tetragonal Ag₂InBS₄ in #82 | PBEsol+D3 | reciprocal of the direction-averaged inverse hole effective mass: 0.724 m_e
Ba2AuN in R-3m | PBEsol (remark: doubtful) | reciprocal of the direction-averaged inverse hole effective mass: 0.446 m_e
cubic rubidium potassium iridium bromide (Rb₂KIrBr₆) in #225 | MS-PBEl | reciprocal of the direction-averaged inverse hole effective mass: 2.901 m_e
Sc3BiSe4Te2 in Cm | LDA | reciprocal of the direction-averaged inverse hole effective mass: 0.534 m_e